Computed values

monoclinic zirconium dioxide, zirconium-site gallium adjacent to oxygen-site carbon (GaZr–CO), charge +2, spin 1/2, on the O site with 3 Zr at a mean 2.09 Å, about C1 symmetry, nucleus: Zr with 7 O at 2.05 to 2.28 Å, 3.11 Å from the atom with the most spin / HSE (remark: the isotropic part is numerically unsure by about 3 MHz; the isotropic part lacks core polarization) / smallest-magnitude principal value of the ⁹¹Zr hyperfine tensor -9.01 MHz / ⁹¹Zr principal hyperfine coupling constant of intermediate magnitude -9.51 MHz / zirconium-91 principal hyperfine coupling (largest in magnitude) -14.0 MHz
ordered Hf0.5Zr0.5O2 in Pc, No. 7, hafnium-site lanthanum adjacent to hafnium-site aluminum (LaHf–AlHf), polar orthorhombic phase, Hf and Zr in alternate (001) planes, charge -1, spin 1/2, about C1 symmetry, nucleus: Zr with 7 O at 2.02 to 2.28 Å, 2.28 Å from the atom with the most spin / HSE (remark: this charge is never the stable one; the isotropic part is numerically unsure by about 3 MHz; the isotropic part lacks core polarization) / smallest-magnitude principal value of the ⁹¹Zr hyperfine tensor 5.65 MHz / ⁹¹Zr principal hyperfine coupling constant of intermediate magnitude 6.06 MHz / zirconium-91 principal hyperfine coupling (largest in magnitude) 6.86 MHz